We ran rev-vdW-DF2 on F in a subsurface interstitial site of stepped Rh(211) (1.4 F/nm², most stable site at a depth of 2.15–4.3 Å) (remark: this method missed its lab check on pure metals; metastable, as a structure with a displaced host atom lies lower) and found that its absorption energy (F taken from gaseous HF minus ½ H2, negative if exothermic) is 5.04 eV and its energy relative to F on the surface is 5.58 eV.

We ran r2SCAN with semicore states on an O atom (bonded to 1 Ga and 2 Zn at 1.79 to 1.95 Å) in amorphous mixed oxide of indium, gallium and zinc in the atomic proportions 1:4:1 (quenched structure 7, no defects) (remark: such values missed their lab check; a learned potential made the glass) and found that its quadrupole coupling C_Q of ¹⁷O is 3.55 MHz.